DFT results

crystal; system; functional; remark; result
methyl-functionalized amorphous SiO₂ (model of SiOCH) with 2.8 Si-CH₃/nm² and 1.4 OH/nm²; "reaction O-H* + Ru(EtCp)(dmpd) → O-Ru(EtCp)* + Hdmpd (Ru(EtCp)(dmpd) = (2,4-dimethylpentadienyl)(ethylcyclopentadienyl)ruthenium) at a full inhibitor layer of acetic acid (bound by AcOH + OH* → C2H3O2* + H2O; 0.7 per nm²), 1.45 nm² slab cell, gas phase at 10 Pa"; transition-state theory on r2SCAN+rVV10; "not checked against measurements; one patch of a glass that a learned potential made; the slab may have a lower form; the top may be a constrained point on the way into the layer; with estimated vibrations"; "Arrhenius activation energy at 250 °C, relative to the adsorbed state 1.47 eV; lg(A/s⁻¹) for the forward reaction of the adsorbed reactant, T = 250 °C 13.1; log k (base 10, k in s⁻¹) for the surface reaction from the adsorbed state at 250 °C -1.0; log10(k_−1/s⁻¹) for the reverse step at 250 °C 8.1; lg of the reactive collision probability at the surface at 250 °C -16.0"
amorphous Si₃N₄ with 4.3×10¹⁴ cm⁻² NH₂ and 4.3×10¹⁴ cm⁻² NH; "reaction Ru(dmbd)(CO)3 → Ru(dmbd)(CO)2* + CO (Ru(dmbd)(CO)3 = tricarbonyl(2,3-dimethylbutadiene)ruthenium) at a full inhibitor layer of acetic acid (bound by AcOH + NH2* → C2H3O2* + NH3; 4.3 per nm²), less one molecule per cell,, 1.16 nm² slab cell, gas phase at 10 Pa"; transition-state theory on r2SCAN+rVV10; "not checked against measurements; an unconfirmed saddle; its edge-sharing tetrahedra may be unusually reactive; one patch of a glass that a learned potential made; the slab has a lower form; with estimated vibrations"; "Arrhenius activation energy at 250 °C, relative to the adsorbed state 1.93 eV; lg(A/s⁻¹) for the forward reaction of the adsorbed reactant, T = 250 °C 14.2; log k (base 10, k in s⁻¹) for the surface reaction from the adsorbed state at 250 °C -4.4; log10(k_−1/s⁻¹) for the reverse step at 250 °C 6.7; lg of the reactive collision probability at the surface at 250 °C -16.4"
pristine W(110); "reaction Hf(NMe2)4 → C8H23HfN4* + H* (by C-H scission; Hf(NMe2)4 = tetrakis(dimethylamido)hafnium) at a full inhibitor layer of iodoethane (bound by EtI → C2H4* + I* + ½ H2; 2.7 per nm²), less one molecule per cell,, 1.48 nm² slab cell, gas phase at 10 Pa"; transition-state theory on r2SCAN+rVV10; "not checked against measurements; the inhibitors move aside, over an unknown barrier; the reference layer relaxed to a lower form; with estimated vibrations"; "Arrhenius activation energy at 250 °C, relative to the adsorbed state 0.55 eV; lg(A/s⁻¹) for the forward reaction of the adsorbed reactant, T = 250 °C 8.5; log k (base 10, k in s⁻¹) for the surface reaction from the adsorbed state at 250 °C 3.2; log10(k_−1/s⁻¹) for the reverse step at 250 °C -1.8; lg of the reactive collision probability at the surface at 250 °C -6.8"
amorphous Al₂O₃ with 7.2×10¹⁴ OH/cm²; "reaction O-H* + MoCp2H2 → O-MoH2(C5H5)* + CpH (MoCp2H2 = bis(cyclopentadienyl)dihydridomolybdenum) at a full inhibitor layer of bis(dimethylamino)dimethylsilane (bound by SiMe2(NMe2)2 + H* → SiC4H12N* + C2H7N; 1.8 per nm²), 1.11 nm² slab cell, gas phase at 10 Pa"; transition-state theory on optB88-vdW//r2SCAN+rVV10; "not checked against measurements; one patch of a glass that a learned potential made; the slab has a lower form; with estimated vibrations"; "Arrhenius activation energy at 250 °C, relative to the adsorbed state 2.34 eV; log k (base 10, k in s⁻¹) for the surface reaction from the adsorbed state at 250 °C -10.3; log10(k_−1/s⁻¹) for the reverse step at 250 °C 5.1; lg of the reactive collision probability at the surface at 250 °C -20.9"
bare TiN(100) surface; "reaction [C4H9O3P]H* + RuO4 → [C4H9O3P]ORuO2(OH)* at a full inhibitor layer of butylphosphonic acid (bound by BuPO3H2 → PC4H10O3* + ½ H2; 5.6 per nm²), 1.78 nm² slab cell, gas phase at 10 Pa"; transition-state theory on r2SCAN+rVV10; "not checked against measurements; an unconfirmed saddle; its electronic state is in doubt; the adsorbed precursor is ionized, so this holds only at about one per cell; with estimated vibrations"; "Arrhenius activation energy at 250 °C, relative to the adsorbed state 1.36 eV; lg(A/s⁻¹) for the forward reaction of the adsorbed reactant, T = 250 °C 10.8; log k (base 10, k in s⁻¹) for the surface reaction from the adsorbed state at 250 °C -2.3"
fluorine-functionalized amorphous HfO₂ at a coverage of 6.7 F/nm²; reaction F* + RuO4 → RuO4F* (bound by one of its O in the place of that F), 1.19 nm² slab cell, gas phase at 10 Pa; transition-state theory on r2SCAN+rVV10; "this method missed its lab check on sticking probabilities; one patch of a glass that a learned potential made; the slab has a lower form"; "Arrhenius activation energy at 250 °C, relative to the adsorbed state 1.64 eV; lg(A/s⁻¹) for the forward reaction of the adsorbed reactant, T = 250 °C 11.7; log k (base 10, k in s⁻¹) for the surface reaction from the adsorbed state at 250 °C -4.1; log10(k_−1/s⁻¹) for the reverse step at 250 °C 9.8; log10 of forward reaction events per site per second at 250 °C, disregarding the reverse reaction -6.6"
pristine Ru(0001); "reaction AlMe2(OiPr) → AlMe(OiPr)* + Me* (AlMe2(OiPr) = isopropoxodimethylaluminium) at a full inhibitor layer of bis(dimethylamino)dimethylsilane (bound by SiMe2(NMe2)2 → SiC6H17N2* + ½ H2; 1.9 per nm²), 1.57 nm² slab cell, gas phase at 10 Pa"; transition-state theory on rev-vdW-DF2//r2SCAN+rVV10; "not checked against measurements; from a constrained structure, not a true saddle; the inhibitors move aside, over an unknown barrier; the top may be a constrained point on the way into the layer; with estimated vibrations"; "Arrhenius activation energy at 250 °C, relative to the adsorbed state 0.80 eV; log k (base 10, k in s⁻¹) for the surface reaction from the adsorbed state at 250 °C 5.4; log10(k_−1/s⁻¹) for the reverse step at 250 °C 7.4; log10 of forward reaction events per site per second at 250 °C, disregarding the reverse reaction 0.0"